Calculated properties

According to transition-state theory on ωB97M-V//r2SCAN+rVV10 with a CCSD(T) cluster correction, the ligand transfer O* + BBr3 → O-BBr2* + Br*, which hands Br to a top Si atom (originally bonded to 4 O) on amorphous SiO2 at a free-OH density of 1.4 nm⁻² (1.45 nm² supercell) (remark: not checked against measurements; one patch of a glass that a learned potential made; the site is in a strained three-membered ring; the surface is metastable, as it has a lower form; this method's largest rise lies between other states) has a log10 of the rate of passing over the activation barrier in s⁻¹ per available site, gas reactant at 1 Torr, 150 °C of 2.8, a log10 of the rate of passing over the activation barrier in s⁻¹ per available site, gas reactant at 1 Torr, 250 °C of 2.4 and a log10 of the rate of passing over the activation barrier in s⁻¹ per available site, gas reactant at 1 Torr, 350 °C of 2.2.